Calculations on a copper substitutional in face-centered cubic ruthenium (1 in 27) with PBEsol yield a density of states within about 0.4 eV of the Fermi level of 0.994 states/eV per atom. With r2SCAN+D3(BJ), we obtain for substitutional gallium on the zirconium site in 1T-zirconium ditelluride (P-3m1, #164) (25% Ga) a lattice constant a of 3.995 Å, a lattice constant c of 6.618 Å, a mean distance from the doped site to its 6 nearest neighbours of 2.859 Å and a change in volume per atom of -0.743 %. Calculations on a (1 0 0)-oriented YScTe surface (P4/nmm, #129) (6.3 Å film) with HLE17 yield a work function of 3.75 eV. Calculations on a neutral Si vacancy in ThFe2Si2 (I4/mmm) (25-atom cell) with PBEsol yield a density of states within about 0.4 eV of the Fermi level of 0.809 states/eV per atom, a spin polarisation near the Fermi level of -13.56 %, a net spin moment of the cell of 3.709 μB and a largest spin moment on one atom of 1.089 μB.